Fr$_2$K$_2$OBrCl in I4mm by rSCAN => enthalpy of mixing ΔH$_{mix}$ from the I4/mmm end members Fr$_2$K$_2$OBr$_2$ and Fr$_2$K$_2$OCl$_2$ 1.581 meV atom⁻¹